First-principles data

Compound & Space group & Method & Bandwidth of hyperbolic dispersion [eV] & Average interband dielectric loss factor ε″ over the 800–2500 nm band \\
\hline
tetragonal Ti4MnPd & #123 & r2SCAN & 0.00 & 46 \\
orthorhombic Y2Mg2Cu & #72 & r2SCAN & 0.00 & 48 \\
monoclinic La2Ir2Ga3 & #12 & r2SCAN & 0.00 & 30 \\
hexagonal LiAu3Sn4 & #186 & r2SCAN & 0.00 & 61 \\
tetragonal SrIrPdGa2 & #129 & r2SCAN & 0.00 & 38 \\
monoclinic Mg2Ag7Sn2 & #12 & r2SCAN & 0.00 & 39 \\
tetragonal Zr2TaFe & #99 & r2SCAN & 0.00 & 57 \\
orthorhombic Au3GeBi2 & #44 & r2SCAN & 0.00 & 64 \\
tetragonal Mg2Rh5AgB2 & #127 & r2SCAN & 0.00 & 30 \\
AcPt2Si2 & P4/nmm & r2SCAN & 0.00 & 31 \\
orthorhombic Au5Al2Bi & #71 & r2SCAN & 0.00 & 45 \\
monoclinic HfTaNb4 & #12 & r2SCAN & 0.00 & 40 \\
monoclinic Li6Au5Zn & #12 & r2SCAN & 0.00 & 35 \\
hexagonal BaSr2Zn6 & #191 & r2SCAN & 0.00 & 25 \\
hexagonal Mg4RuIrSn2 & #187 & r2SCAN & 0.00 & 21 \\
vulcanite cupric telluride & - & r²SCAN+rVV10 & 1.37 & 10 \\
orthorhombic LiBa2Ag4Al5 & #38 & r2SCAN & 0.00 & 34 \\
rhombohedral ordered CaHg0.75Cd0.25 & #166 & r2SCAN & 0.00 & 11 \\
orthorhombic ZrTiFe & #74 & r2SCAN & 0.00 & 46 \\
trigonal Mg4Ag2Zn3 & #164 & r2SCAN & 0.00 & 45 \\
SnP2 & Cmmm & r2SCAN & 0.00 & 7.2 \\
Sr2PdPt3Zn4 & P-4m2 & r2SCAN & 0.00 & 37 \\
monoclinic Ag5ZnAl6 & #12 & r2SCAN & 0.00 & 42 \\
tetragonal Sr2Pt3CuZn4 & #115 & r2SCAN & 0.00 & 38 \\
MgZr2Zn2 & P4/mbm & r2SCAN & 0.00 & 35 \\
Sr2Cu3Au & Fmmm & r2SCAN & 0.00 & 19 \\
tetragonal SrPt2ZnAl & #119 & r2SCAN & 0.00 & 29 \\
Zr2NbPt & P4/mmm & r2SCAN & 0.00 & 51 \\
monoclinic CaSc2Zr3N6 & #12 & r2SCAN & 0.00 & 3.4 \\
monoclinic Sc6C2NS3 & #12 & r2SCAN & 0.06 & 0.13 \\
tetragonal MgRh2Zn2 & #127 & r2SCAN & 0.00 & 41 \\
tetragonal Ba2Pd & #141 & r2SCAN & 0.00 & 21 \\